Calculated properties

When diffusion of the Si vacancy along the coincidence interface of tetragonal MoSi2(110) with TiN(001) (matched at 6:12 surface cells, rotated by 1.7°, TiN strained by 2.7% and -3.8%) is calculated with GGA-PBEsol (remark: the same calculation in r2SCAN missed its lab check; an idealized interface), the migration barrier in the easiest direction minus the bulk's, plus the segregation energy is -1.28 eV.